First-principles data

According to HSE06, the Ba-W pair (Ba_Hf–W_Hf) in monoclinic HfO₂ in P2₁/c (charge -2, spin 1, about C1 symmetry, nucleus: Hf with 7 O at 2.04 to 2.24 Å, 3.35 Å from the atom with the most spin) (remark: hardly checked against measurements for such a metal; the isotropic part lacks core polarization) has a ¹⁷⁷Hf isotropic hyperfine parameter a_iso of 8.88 MHz and a dipolar ¹⁷⁷Hf hyperfine coupling constant T (A∥ = a_iso + 2T) of 0.25 MHz.
At the HSE06 level, the Sc-Ta pair (Sc_Hf–Ta_Hf) in HfZrO₄ in Pc (polar orthorhombic phase, Hf and Zr in alternate (001) planes, charge +1, spin 1/2, about C1 symmetry, nucleus: Hf with 7 O at 2.04 to 2.25 Å, 2.25 Å from the atom with the most spin) (remark: the isotropic part lacks core polarization) shows a ¹⁷⁷Hf isotropic hyperfine parameter a_iso of -15.3 MHz and a dipolar ¹⁷⁷Hf hyperfine coupling constant T (A∥ = a_iso + 2T) of -0.63 MHz.